DFT results

## Mo<sub>5</sub>Nb<sub>2</sub>Ta (No. 139)
r²SCAN results
a-axis lattice constant: 4.527 Å
c-axis lattice parameter: 12.81 Å
density: 10.71 g cm⁻³
average distance from each atom to its closest neighbor: 2.766 Å
min. internuclear distance: 2.763 Å

## RuBaO<sub>3</sub> (No. 186), F-for-O substitution (F<sub>O</sub>), 5.56% F substitution
r²SCAN results
remark: doubtful: the cells may differ in a second way, such as a distortion that only some of them made, so their differences needn't come from the stated change
a-axis lattice constant: 5.742 Å
c-axis lattice parameter: 5.116 Å
change in cell volume per atom: 0.199 %

## GaTa<sub>6</sub>Sb (No. 200), Sc-for-Ta substitution (Sc<sub>Ta</sub>), substituted fraction x = 1/24
r²SCAN results
a-axis lattice constant: 5.235 Å
⟨d<sub>NN</sub>⟩ (dopant site, 14-fold coordination): 3.084 Å
change in cell volume per atom: 0.690 %

## Ga<sub>2</sub>Au<sub>2</sub>PdNiPt<sub>2</sub> (No. 99)
r²SCAN results
a-axis lattice constant: 2.892 Å
c-axis lattice parameter: 7.092 Å
density: 15.24 g cm⁻³
average distance from each atom to its closest neighbor: 2.614 Å
average bond length from Pd to its 13 closest atoms: 2.770 Å
average bond length from Ni to its 13 closest atoms: 2.766 Å